{"compound": "amorphous InGaZnO4 cooled from the melt at 3 K/ps", "system": "O atom (bonded to 1 Ga and 2 Zn; 3.02 Å from the defect) at an O vacancy holding one H (charge +1; as H on metal; the missing O was bonded to 3 Ga; nearest metals Ga at 1.6 Å, Ga at 2.1 Å, Ga at 2.7 Å, Ga at 2.8 Å and In at 3.3 Å)", "method": "LAK on r2SCAN geometries", "remark": "such values missed their lab check; a learned potential made the glass; includes a lasting rearrangement of the glass", "quadrupole coupling C_Q of ¹⁷O [MHz]": 2.98}